{"compound": "N on O's site near the interface of amorphous Al2O3 on amorphous InGa3Zn2O8", "system": "6.3 Å into the amorphous InGa3Zn2O8 from interface 1", "method": "HISS", "remark": "one site in one model; the glass itself may hold the carrier; includes a wider rearrangement of the stack; an unsure charge correction; the same calculation in HSE06 missed its lab check", "defect level (+4/-1) above E_V of a-InGa3Zn2O8 [eV]": 3.36}
{"compound": "extra O atom at an interstitial site near the amorphous HfO2/amorphous InGa3Zn2O8 interface", "system": "0.4 Å into the amorphous InGa3Zn2O8 from interface 2, bonded to 1 Ga + 1 Hf + 1 O at charge 0, bonded to 1 Ga + 2 Hf + 1 Zn at charge -2", "method": "TASK", "remark": "one site in one model; a metastable level in HSE06; the glass itself may hold the carrier; the same calculation in HSE06 missed its lab check", "defect level (-1/-2) above E_V of a-InGa3Zn2O8 [eV]": 0.64}